Calculated properties

We ran HSE06 on r2SCAN geometries on InGaZnO4 (R3m) with Ti on 25% of the Zn sites (3.1×10²¹ cm⁻³) (crystal with Ga and Zn in separate layers, periodic array of neutral dopants, at the undoped r2SCAN lattice, site symmetry m, no spin-orbit coupling) (remark: not checked against measurements; another form is close in energy, and other methods may prefer it; unreliable, as the coarse k-mesh may polarize the carriers falsely) and found that its minority-spin CBM minus majority-spin CBM is 0.033 eV.